Computed values

r²SCAN run on InGaZnO4 with an amorphous structure, O atom (bonded to 2 In, 1 Ga and 1 Zn; 2.92 Å from the defect) at interstitial H (charge -1; as H on metal; nearest metals Zn at 1.6 Å, Zn at 1.7 Å, In at 3.2 Å, In at 3.2 Å and Ga at 3.3 Å) (remark: not checked against measurements; a learned potential made the glass; usually not the lowest form at this charge; without the cell's charged background, about 0.2 eV higher per unit of positive charge; with the core hole its sign may differ) finished: O 1s XPS binding energy shift (initial-state approximation) referenced to the mean of all O sites in the defect-free film = 0.34 eV, initial-state contribution to the O 1s binding energy shift, referenced to the same atom with no defect present = -0.04 eV